Y-Ir-In compound Y$_{2}$Ir$_{2}$In$_{3}$ (C2/m, no. 12), 193Ir Mössbauer effect
functional: r²SCAN
Ir Mössbauer ΔE$_{Q}$: 1.93 mm/s
principal component of the electric field gradient at the iridium site: 12.3 ×10²¹ V/m²
quadrupole asymmetry parameter for iridium: 0.34

Ba2SrCaAu (P4/mmm)
functional: r²SCAN
principal component of the electric field gradient at the gold site: -13.1 ×10²¹ V/m²
quadrupole asymmetry parameter for gold: 0.00
modulus of the gold nuclear quadrupole coupling e²Qq/h: 174 MHz
highest nuclear quadrupole resonance frequency of gold: 86.8 MHz

Cu-Au-Al compound CuAu$_{4}$Al$_{3}$ (I4/mmm, no. 139), 197Au Mössbauer effect
functional: r²SCAN
Au Mössbauer ΔE$_{Q}$: 0.70 mm/s
principal component of the electric field gradient at the gold site: 5.86 ×10²¹ V/m²
quadrupole asymmetry parameter for gold: 0.88

HgInS (mercury indium sulfide) (C2/m, no. 12)
functional: r2SCAN+rVV10
principal component of the electric field gradient at the mercury site: -5.42 ×10²¹ V/m²
quadrupole asymmetry parameter for mercury: 0.15
modulus of the mercury nuclear quadrupole coupling e²Qq/h: 50.7 MHz
highest nuclear quadrupole resonance frequency of mercury: 25.4 MHz

NdPtSb (P63mc)
functional: r²SCAN
principal component of the electric field gradient at the platinum site: 28.5 ×10²¹ V/m²
quadrupole asymmetry parameter for platinum: 0.00

Ba$_{6}$SeS$_{4}$ (Cmcm, no. 63)
functional: r2SCAN+rVV10
average volume per atom: 34.7 Å³/atom

SnVO4 (I41md)
functional: r2SCAN+U
phonon contribution to the entropy (T = 50 K): 4.2 J/(mol K)

Mg-Ir-In compound Mg$_{6}$IrIn$_{2}$ (Immm, no. 71)
functional: r²SCAN
principal component of the electric field gradient at the iridium site: -6.67 ×10²¹ V/m²
quadrupole asymmetry parameter for iridium: 0.06
modulus of the iridium nuclear quadrupole coupling e²Qq/h: 132 MHz
highest nuclear quadrupole resonance frequency of iridium: 65.8 MHz

SrIn$_{2}$O$_{4}$ (001) (Pnma) on CaPtO$_{3}$ (001) (Cmcm)
functional: r2SCAN+rVV10 with HSE06 band edges
VBO (SrIn$_{2}$O$_{4}$ − CaPtO$_{3}$): -1.28 eV
CBO (SrIn$_{2}$O$_{4}$ − CaPtO$_{3}$): -0.89 eV

BT4 (BaTi$_{4}$O$_{9}$) (Pmmn, no. 59), K substitutional on Ba (K$_{Ba}$), in the growth that favours it most
functional: r2SCAN with HSE06 band edges
ΔE$_{f}$(q = +2) with the Fermi energy at the VBM: -1.09 eV

β-RuP4 (P-1)
functional: HSE06+SOC
S (undoped, 900 K): 13 uV/K

Pb2ZrTiO6 (R3m), interstitial Co
functional: r2SCAN with HSE06 band edges
remark: further charges may be stable
E$_{ZPL}$ (electron capture, initial charge +3): 2.43 eV
E$_{rel}$ (e⁻ capture at q = +3): 0.75 eV
mean phonon energy of the q → q − 1 electron-capture transition with q = +3: 64 meV
Huang–Rhys factor (lower bound) for electron capture in the +3 charge state: 11.6
classical barrier for electron capture by multiphonon emission at a center of charge +3: 0.95 eV
vertical emission energy for radiative electron capture by the +3 state: 1.68 eV